GGA-PBEsol run on MoAg (space group Cmmm) finished: lattice constant a = 3.350 Å, lattice constant b = 4.063 Å, lattice constant c = 4.635 Å, density = 10.73 g/cm³, mean distance to the nearest neighbour = 2.633 Å, shortest distance from Ag to its first shell of neighbours = 2.633 Å
GGA-PBEsol run on TaNb2Mo3Co7 (space group R3m) finished: lattice constant a = 4.744 Å, lattice constant c = 25.43 Å, density = 10.72 g/cm³, mean distance to the nearest neighbour = 2.467 Å
GGA-PBEsol run on Sn3GeSi2N8 (space group No. 6), -1.2% biaxial strain in the (001) plane finished: lattice constant a = 7.887 Å, lattice constant b = 3.154 Å, lattice constant c = 8.106 Å, density = 5.441 g/cm³, mean distance to the nearest neighbour = 1.858 Å, shortest distance from Sn to its first shell of neighbours = 1.973 Å
GGA-PBEsol run on 2H-silicon carbide finished: lattice constant a = 3.078 Å, lattice constant c = 5.051 Å, density = 3.214 g/cm³, mean distance to the nearest neighbour = 1.884 Å, shortest distance from Si to its first shell of neighbours = 1.884 Å, longest distance from Si to its first shell of neighbours = 1.898 Å; vs measured: a = 3.08 Å (2H, approximate value), density = 3.2 g/cm³ (2H wurtzite, single crystal, X-ray density, X-ray diffraction)
GGA-PBEsol run on tantalum molybdenum nitride TaMo5N6 (space group No. 12), -2.4% uniaxial strain along [010] finished: lattice constant a = 12.44 Å, lattice constant b = 2.777 Å, lattice constant c = 7.561 Å, density = 10.49 g/cm³, mean distance to the nearest neighbour = 2.150 Å, shortest distance from N to its first shell of neighbours = 2.139 Å
GGA-PBE run on Sr-Mn-Al compound Sr3Mn4Al4 (space group No. 217) finished: lattice constant a = 7.914 Å
GGA-PBEsol run on cubic strontium stannate, at 2.5 GPa finished: lattice constant a = 4.035 Å, density = 6.429 g/cm³, mean distance to the nearest neighbour = 2.185 Å, shortest distance from Sr to its first shell of neighbours = 2.853 Å, longest distance from Sr to its first shell of neighbours = 2.853 Å, change in volume = -1.506 %; vs measured: SrSnO3 (orthorhombic, Pnma) at ambient pressure: density = 6.56 g/cm³ (powder, X-ray density)
GGA-PBE run on Au-Cu-Cd-Pb compound AuCuCd2Pb2 (space group No. 22), -3% uniaxial strain along [001] finished: lattice constant a = 5.427 Å, lattice constant b = 10.24 Å, lattice constant c = 9.913 Å, density = 10.85 g/cm³, mean distance to the nearest neighbour = 2.909 Å, shortest distance from Pb to its first shell of neighbours = 2.991 Å
r²SCAN run on NiBr2 (nickel bromide), two-dimensional (2D) nanosheet finished: lattice constant a = 3.665 Å, mean distance to the nearest neighbour = 2.547 Å, height between the outermost atoms = 2.835 Å
LDA run on barium strontium zirconium oxide BaSrZr2O6 (space group No. 123) finished: lattice constant a = 4.122 Å, lattice constant c = 8.242 Å, density = 5.969 g/cm³, mean distance to the nearest neighbour = 2.222 Å
PBE+U run on Be-Dy-Gd compound Be2DyGd (space group No. 57) finished: lattice constant a = 5.521 Å, lattice constant b = 10.88 Å, lattice constant c = 5.155 Å
GGA-PBEsol run on zirconium titanium oxide ZrTi3O8 (space group No. 3), at 5 GPa finished: lattice constant a = 4.647 Å, lattice constant b = 5.462 Å, lattice constant c = 4.919 Å, density = 4.828 g/cm³, mean distance to the nearest neighbour = 1.878 Å, shortest distance from Zr to its first shell of neighbours = 2.000 Å
r²SCAN run on Na3YBr6 (sodium yttrium bromide) (space group No. 225), at 4 GPa finished: lattice constant a = 10.61 Å, density = 3.542 g/cm³, mean distance to the nearest neighbour = 2.857 Å, shortest distance from Y to its first shell of neighbours = 2.680 Å, longest distance from Y to its first shell of neighbours = 2.680 Å, change in volume = -13.33 %
GGA-PBE run on β-tin (space group No. 141), +1% biaxial strain in the (001) plane finished: lattice constant a = 5.991 Å, lattice constant c = 3.206 Å, density = 6.851 g/cm³, mean distance to the nearest neighbour = 3.101 Å, shortest distance from Sn to its first shell of neighbours = 3.101 Å, longest distance from Sn to its first shell of neighbours = 3.206 Å; vs measured: unstrained Sn (white tin (tetragonal), I41/amd): density = 7.31 g/cm³; unstrained Sn (white tin, I41/amd): a = 5.82, c = 3.17 Å (298 K)
PBE+U run on vanadium iridium oxide VIrO4 (space group No. 109) finished: lattice constant a = 6.432 Å, lattice constant c = 6.209 Å
LDA run on cesium lead cadmium bromide Cs2PbCdBr6 (space group No. 25), +2.4% uniaxial strain along [010] finished: lattice constant a = 5.581 Å, lattice constant b = 11.28 Å, lattice constant c = 5.619 Å, density = 5.001 g/cm³, mean distance to the nearest neighbour = 2.956 Å, shortest distance from Pb to its first shell of neighbours = 2.791 Å